{"compound": "bare (001) surface of monoclinic HfO2", "system": "intact adsorbed C2H4, coverage 0.95 × 10¹⁴ cm⁻²", "method": "r2SCAN on r2SCAN+rVV10 geometries", "remark": "the surface is metastable, as it has a lower form; a bond of the surface opens", "shift of the vacuum level by the adsorbate (relative to the adsorbate-free surface) [eV]": -0.12}
{"compound": "amorphous In-Ga oxide (In:Ga = 3:1)", "system": "O atom (bonded to 2 In and 1 Ga at 1.87 to 2.33 Å), defect-free, quenched sample 7", "method": "HSE06 on r2SCAN geometries", "remark": "such values missed their lab check; a learned potential made the glass", "quadrupole coupling C_Q of ¹⁷O [MHz]": -3.69}
{"compound": "bare tetragonal W2N(001), of the β-Mo2N type", "system": "ordered monolayer of the amine C8H19N (R-NH2 → RNH2*, R = octyl), 3.64 molecules per nm², 2 per cell", "method": "rev-vdW-DF2", "remark": "this kind of calculation missed its lab check; such tilts were far too large", "mean tilt of the tails from the surface normal [degrees]": 50}
{"compound": "reaction of adsorbed Si3H8 with adsorbed chlorine to form adsorbed SiH3SiH2SiH2 and adsorbed HCl on Ni/Si-terminated NiSi(111) carrying 6.9 preadsorbed Cl atoms per nm²", "system": "surface cell area 1.16 nm²", "method": "rev-vdW-DF2", "remark": "the surface itself rearranges", "Si-H distance in the transition state (breaking bond) [Å]": 1.96, "H-Cl distance in the transition state (forming bond) [Å]": 1.57, "magnitude of the transition state's imaginary frequency (rigid slab) [cm-1]": 763, "net Bader charge on the adsorbate in the transition state [e]": -0.19, "zero-point correction to the forward barrier [eV]": -0.13}
{"compound": "amorphous AlF3", "system": "ligand transfer F* + TiCl4 → Cl* + TiFCl3, which hands Cl to a top Al atom (originally bonded to 5 F), 1.39 nm² surface cell", "method": "r2SCAN+rVV10", "remark": "this method missed its lab check on barriers; a lower path may exist; one site of one small amorphous model; the barrier may be largely the molecule's release from another site", "activation barrier (from the adsorbed state) [eV]": 0.75, "transition-state energy (relative to the separated reactants) [eV]": -0.07, "reverse barrier (from the adsorbed products) [eV]": 0.94, "overall barrier (largest rise from any state to a later one, desorption included) [eV]": 1.13}
{"compound": "BN", "space_group": "F-43m", "system": "magnesium at the boron position (Mg_B), μ_tot(q = 0) = 1 μB, μ_tot(q = -1) = 0 μB", "method": "HISS + one-dimensional multiphonon theory with HSE06 coupling", "remark": "from an extrapolated curve; near or past the s-wave limit, so it only shows fast capture; such values missed their lab check badly, and real capture can be far faster", "direct multiphonon capture cross-section at 300 K (hole capture at charge -1) [cm²]": 5.5e-13}
{"compound": "W diffusion along the (21-31) twin boundary in hcp Ru", "method": "RPBE", "remark": "the same calculation in r2SCAN missed its lab check", "energy of the substitutional W above the most stable state of W there [eV]": 0.00, "energy of the pair of substitutional W and a vacancy on Ru sites above the most stable state of W there [eV]": 1.24, "energy of the W interstitial or interstitialcy above the most stable state of W there [eV]": 1.55}
{"compound": "Na adatom on bare MgO(100)", "method": "rev-vdW-DF2", "remark": "the same calculation in r2SCAN+rVV10 missed its lab check on barriers", "hopping diffusion barrier in the easiest direction [eV]": 0.117}
{"compound": "baddeleyite (ZrO2)", "system": "fluorine–germanium complex (F_i–Ge_Zr), charge 0, spin 1/2, about C1 symmetry, nucleus: Ge with 4 O at 1.80 to 1.83 Å, part of the defect, 3.57 Å from the atom with the most spin", "method": "r2SCAN on HSE06 geometries", "remark": "a lower, rearranged state exists", "quadrupole coupling eQVzz/h of ⁷³Ge [MHz]": -31.6, "net spin on the atom (in its Voronoi cell) [electrons]": 0.000}
{"compound": "amorphous Si3N4 functionalized with NH2 (4.3/nm²) and NH (4.3/nm²)", "system": "etch step (*N)2Si(OH)2 + H2O(g) + H2O(g) → (*N)Si(OH)3 + *NH + H2O(g) (H2O breaking the Si-N back bond, with a second H2O as the proton's relay; once the site has reacted with 1 H2O), central Si with r(Si–O) = 1.65, 1.66 Å and r(Si–N) = 1.74, 1.74 Å before reaction, scissile bond 1.74 Å, A_cell = 1.16 nm²", "method": "rev-vdW-DF2//r2SCAN+rVV10", "remark": "r2SCAN+rVV10 missed its lab check on barriers; its edge-sharing tetrahedra may be unusually reactive; one patch of a glass that a learned potential made; one site of one small amorphous model; the surface is metastable, as it has a lower form", "activation barrier (from the adsorbed state) [eV]": 1.35, "transition-state energy (relative to the separated reactants) [eV]": 0.24, "reverse barrier (from the adsorbed products) [eV]": 0.79}
{"compound": "Al7BN8", "space_group": "Cm", "system": "iron at the boron position (Fe_B), alloy with an ordered atomic arrangement", "method": "r2SCAN with HSE06 band edges", "remark": "a charge may not be stable; this method missed its lab check", "highest stable charge [e]": 2}
{"compound": "Cs adatom on a free-standing InSe monolayer containing a single top-layer Se vacancy", "method": "rev-vdW-DF2 on r2SCAN+rVV10 geometries", "remark": "the same calculation in r2SCAN+rVV10 missed its lab check; may not be converged", "energy relative to the free atom (at the transition state for passing through) [eV]": 0.73, "energy relative to an adatom on the pristine sheet (at the transition state for passing through) [eV]": 2.65}
{"compound": "Ga7AlAs8 (gallium aluminum arsenide)", "space_group": "F-43m", "system": "beryllium at the gallium position (Be_Ga), chemically ordered alloy, 4a site, 4 As neighbors, mean bond length 2.46 Å, elemental reservoirs", "method": "HSE06", "remark": "not checked against measurements", "formation energy with Fermi level in mid gap [eV]": 0.35, "most stable charge with Fermi level in mid gap [e]": -1, "formation energy with Fermi level at valence band top (charge -1) [eV]": 1.09}
{"compound": "a-InGaZnO (In:Ga:Zn = 1:1:2)", "system": "O atom (bonded to 2 In and 2 Zn; 3.30 Å from the defect) at an O vacancy holding one H (charge +1; as H on metal; the missing O was bonded to 1 In, 1 Ga and 2 Zn; nearest metals Ga at 1.8 Å, Zn at 2.2 Å, In at 2.5 Å, Zn at 2.9 Å and Ga at 3.2 Å)", "method": "LAK on r2SCAN geometries", "remark": "such values missed their lab check; a learned potential made the glass", "quadrupole coupling C_Q of ¹⁷O [MHz]": -4.47}
{"compound": "amorphous In-Ga-Zn oxide (In:Ga:Zn = 1:2:1)", "system": "H atom (of a hydroxyl; nearest O at 0.994 and 1.81 Å; its O has Ga at 2.03 Å (which has 5 O), Zn at 2.04 Å (4 O), In at 2.16 Å (6 O)) at interstitial H (charge +1; as a hydroxyl; nearest metals Zn at 2.4 Å, Ga at 2.5 Å, In at 2.7 Å, Zn at 2.8 Å and Zn at 2.9 Å)", "method": "LAK on r2SCAN geometries", "remark": "such values missed their lab check, which had only other elements; a learned potential made the glass", "quadrupole coupling C_Q of ²H [MHz]": 0.208, "field-gradient asymmetry η": 0.01}
{"compound": "α-quartz SiO2", "system": "zirconium–zirconium complex (Zr_Si–Zr_Si), charge -1, spin 1/2, about C1 symmetry, nucleus: Zr with 4 O at 1.97 to 1.99 Å, part of the defect and with the most spin", "method": "r2SCAN on HSE06 geometries", "remark": "not checked against measurements; a lower, rearranged state exists", "quadrupole coupling eQVzz/h of ⁹¹Zr [MHz]": 55.7}